Simulation summary

Formula  Space group  Case  Method  Energy of substitution [eV]
Au2PdSn  I-4m2  Ag-on-Pd substitution, 1/8 substitution  DFT-r2SCAN  0.57